Ag2CdI4 in R3m, no spin
functional: r2SCAN+rVV10
formation energy from the elements: -0.40 eV/atom